Calculated properties

Crystal & Space group & Functional & Density of states within about 0.2 eV of the Fermi level [states/eV per atom] \\
\hline
AgCuCl6 & #148 & GFN1-xTB (tight binding) & 0.444 \\